First-principles data

MgZr2 in R-3m, No. 166 / DFT (r2SCAN) / reflectivity for light of wavelength 450 nm: 62 % / reflectivity for light of wavelength 550 nm: 58 % / reflectivity for light of wavelength 633 nm: 61 % / reflectivity for light of wavelength 650 nm: 62 %
Sr3LaNi2O8 in Amm2, No. 38 / r2SCAN+U / heat of formation: -2.44 eV/atom
C18H26Mo4N6O14 in P-1 / r2SCAN+rVV10 / E_above_hull: 167 meV atom⁻¹ / E_coh: 4.92 eV/atom / mass density: 2.49 g cm⁻³
CaLaNi2P2 in P-3m1, No. 164 / DFT (r2SCAN) / compression modulus: 101 GPa